Simulation summary

| Crystal | Space group | Method | Remark | Top optical phonon [cm-1] |
|---|---|---|---|---|
| CuYOTe | No. 129 | vdW-DF2 | without LO-TO splitting | 461 |
| ScIn3Ga2N6 | P3m1 | MACE-MPA-0+D3(BJ) (machine-learned potential) | without LO-TO splitting | 645 |